HSE06@PBE predicts that a sheet of W2S3Se (remark: doubtful) has an ionization potential of 5.49 eV.

HSE06@PBE gives a two-dimensional crystal of PbI2 an ionization potential of 6.94 eV.